Formula & Space group & System & Method & Remark & Result & experiment \\
\hline
GaFe$_{3}$Mg$_{2}$ & R$\bar{3}$m, No. 166 & - & PBEsol+DMFT & - & largest long-lived d-shell local moment in the paramagnetic state 1.799 Bohr magnetons; highest instantaneous on-site magnetic moment of the d electrons 2.322 Bohr magnetons; ratio of the quasiparticle effective mass to the band mass 4.644 & - \\
Sn$_{2}$CrHf$_{6}$ & P$\bar{6}$2m, No. 189 & (10$\bar{1}$0) biaxial strain, ε = +2.4% & r2SCAN & - & power reflection coefficient at 589 nm 48.68 %; refractive index at 589 nm 3.337; Im(ñ) at 589 nm 2.684; refractive index at 193 nm 1.699; Im(ñ) at 193 nm 2.131 & - \\
AlYCl$_{6}$ & C2, No. 5 & - & PET-OMAD-S+D3(BJ) (machine-learned potential) & - & E$_{form}$ -2.02 eV atom⁻¹ & - \\
SnZrHf$_{2}$O$_{8}$ & P$\bar{4}$2m, No. 111 & - & mBEEF & - & photon energy at which the absorption coefficient reaches 10 μm⁻¹ 4.584 eV; power reflection coefficient at 589 nm 14.22 %; refractive index at 589 nm 2.211; Im(ñ) at 589 nm 0.000; refractive index at 193 nm 2.666; Im(ñ) at 193 nm 0.711 & - \\
Hf3VO8 & R-3m & - & PET-OMat-S (machine-learned potential) & - & G$_{VRH}$ 119.0 GPa; isotropic Young's modulus in the Voigt–Reuss–Hill (VRH) scheme 307.3 GPa; C$_{11}$ 399.3 GPa; C$_{12}$ 143.0 GPa; C$_{13}$ 196.2 GPa; C$_{33}$ 333.7 GPa & - \\
CrN & I4/mmm, No. 139 & - & PBEsol+DMFT & - & largest long-lived d-shell local moment in the paramagnetic state 2.672 Bohr magnetons; highest instantaneous on-site magnetic moment of the d electrons 2.921 Bohr magnetons & - \\
CuMgRbTe$_{2}$ & I$\bar{4}$m2, No. 119 & - & r2SCAN & - & lowest Γ-point phonon frequency excluding acoustic modes (imaginary reported as negative) 58.45 cm-1 & - \\
Rh4NiCu & P3m1 & -2.4% uniaxial strain along [0001], other dimensions held & r2SCAN & - & N(E) within ~0.2 eV of E$_{F}$ 1.111 states/eV per atom; spin polarization P close to the Fermi level -11.72 %; maximum local spin moment 1.010 Bohr magnetons & - \\
Li$_{4}$CaAs$_{2}$ & R$\bar{3}$m, No. 166 & - & r2SCAN & - & average volume per atom 17.9 A^3/atom & - \\
MnLaSbO$_{6}$ & P312, No. 149 & under 9 GPa pressure & LMBJ & - & maximum local spin moment 2.544 Bohr magnetons & - \\
CoRu$_{2}$Nb & Pmm2, No. 25 & - & LDA & doubtful: it includes the strain energy of another functional's geometry & E$_{form}$ -0.15 eV atom⁻¹ & - \\
N$_{2}$O & Pnma, No. 62 & under 6 GPa pressure & HSE06+D3 & - & longest O–neighbour distance in the first coordination sphere 1.184 Å; ΔV/V$_{0}$ -27.81 % & - \\
Ni$_{2}$RhW & I4/mmm, No. 139 & (100) biaxial strain, ε = -0.5% & PBEsol & doubtful: the average over energy may be far from the value at the Fermi level itself, and can even change the other way & N(E) within ~0.2 eV of E$_{F}$ 0.705 states/eV per atom & - \\
Si3GeC2 & Cmc21 & - & r2SCAN & - & calculated E$_{g}$^dir 1.769 eV & - \\
NbAu$_{3}$S$_{2}$Se$_{2}$ & Cmm2, No. 35 & - & PBEsol+DMFT & - & largest long-lived d-shell local moment in the paramagnetic state 0.066 Bohr magnetons; highest instantaneous on-site magnetic moment of the d electrons 1.685 Bohr magnetons & - \\
Sr5Pt2Sn & I4/mcm & - & HSE06 & - & E$_{form}$ -0.74 eV atom⁻¹ & - \\
VNbCaO$_{6}$ & Cm, No. 8 & sheared by +4.5% between the [010] and [100] axes & Hartree-Fock & - & median optical excitation energy 17.75 eV & - \\
AlMn & P4/mmm & - & PBEsol & not the ground state & E$_{form}$ -0.12 eV atom⁻¹ & AlMn (phase not stated): formation enthalpy = -43.4 kJ/mol, or -0.225 eV/atom \\
SnPbS$_{2}$ & Amm2, No. 38 & (001)-plane biaxial strain: +1%, cell clamped out of plane & r²SCAN+rVV10 & - & mean nearest-neighbour distance 2.627 Å; shortest center-to-vertex distance in the S coordination polyhedron 2.523 Å; longest S–neighbour distance in the first coordination sphere 2.949 Å & - \\
double perovskite MoZnBa$_{2}$O$_{6}$ & - & - & PBEsol & - & E$_{form}$ -2.41 eV atom⁻¹ & - \\
WSCl$_{4}$ & P$\bar{1}$, No. 2 & - & HSE06+D3(BJ) & - & electron effective mass m* 3.37 m_e & - \\
Ga$_{2}$Sc$_{3}$Na$_{3}$N$_{6}$ & P$\bar{6}$, No. 174 & - & r2SCAN & - & theoretical density 3.800 g/cm³; mean nearest-neighbour distance 2.017 Å; lattice parameter a 6.903 Å; cell length c 4.525 Å; average distance from the Sc site to its 4 nearest neighbors 2.246 Å & - \\
Pt$_{2}$SnSe$_{6}$ & C2/m, No. 12 & +1% strain along the [010] axis, no transverse cell relaxation & rev-vdW-DF2 & - & calculated E$_{g}$^dir 0.813 eV & - \\
Bi$_{2}$CF$_{2}$ & P$\bar{3}$m1, No. 164 & - & SevenNet-0 (machine-learned potential) & - & bulk modulus B$_{0}$ 36 GPa & - \\
Nb6GaSn & Pm-3 & on the lattice of Nb6GaGe & r2SCAN & - & mean nearest-neighbour distance 2.593 Å; average distance from the Sn site to its 12 nearest neighbors 2.898 Å & - \\
Nb3Mn8Zn & P3m1 & - & AM05 & doubtful: the average over energy may be far from the value at the Fermi level itself, and can even change the other way & N(E) within ~0.4 eV of E$_{F}$ 1.162 states/eV per atom & - \\
IrSi$_{2}$ & Fm$\bar{3}$m, No. 225 & - & r2SCAN & - & theoretical density 9.006 g/cm³; mean nearest-neighbour distance 2.459 Å; lattice parameter a 5.679 Å; average distance from the Si site to its 4 nearest neighbors 2.459 Å & - \\
GaPdSr & P$\bar{6}$2m, No. 189 & - & AM05 & - & N(E) within ~0.2 eV of E$_{F}$ 0.542 states/eV per atom & - \\
PO$_{2}$ & Im$\bar{3}$, No. 204 & - & DD-r²SCANH & - & calculated band gap 6.45 eV & - \\
NbAlPb$_{2}$O$_{6}$ & Fm$\bar{3}$m, No. 225 & - & MS2 & - & electron effective mass m* 0.59 m_e & - \\
ordered Ta$_{0.3}$Nb$_{0.7}$ & C2/m, No. 12 & - & SevenNet-l3i5 (machine-learned potential) & - & average volume per atom 18.3 A^3/atom & - \\
Al$_{4}$Ni$_{2}$CoIr & Fmmm, No. 69 & - & PET-OMat-S (machine-learned potential) & - & aggregate shear-wave velocity V$_{S}$ 2.814 km s⁻¹; Debye temperature derived from elastic moduli 405.6 K & - \\